{"compound": "InGaZnO4", "space_group": "P2/m", "system": "W on In's site next to a vacancy of Zn, with its cations ordered, on the In site with 6 O neighbours at a mean 2.19 Å, net spin 1 μB at charge +2 and 0 μB at charge +1", "method": "HISS + one-dimensional multiphonon theory with HSE06 coupling", "remark": "other routes probably dominate; such values missed their lab check badly, and real capture can be far faster", "direct NMP electron capture cross section, 300 K, charge state +2 [cm²]": 1.8e-21}
{"compound": "hexagonal GaN", "system": "O_N–H_i, spin state with total moment 1 μB for defect charge +1 and 0 μB for defect charge 0, metastable form of the defect at charge +1", "method": "DD-r2SCAN + one-dimensional multiphonon theory with HSE06 coupling", "remark": "one charge is never the lowest (negative U); the pair isn't bound at some charges; other routes probably dominate; such values missed their lab check badly, and real capture can be far faster", "direct NMP electron capture cross section, 300 K, charge state +1 [cm²]": 2.1e-15}